Computed values

Task: estimate the r²SCAN+D3(BJ) result for triclinic C10H8Cl2CuI2N2 in P-1, No. 2 (uniaxial [100] strain of +1%).
Answer: reciprocal of the direction-averaged inverse hole effective mass 1.962 m₀, largest local spin magnetic moment μ_spin 0.594 μB, energy relative to the unstrained structure 0.066 meV atom⁻¹ and longitudinal stress in uniaxial tension (+) or compression (−) 0.138 GPa